C18H10F2N2O4 (P-1) by r2SCAN+rVV10 shifted to the HSE06 gap → index of refraction at 39° to the a-axis for a wavelength of 589 nm 1.67, refractive index at 589 nm at 35° to the c axis 2.35, refractive index at 589 nm at 55° to the c axis 2.44
tetragonal Ba2SnBi4 (I4/mmm) by r2SCAN+rVV10 → cell volume per atom 36.3 Å³/atom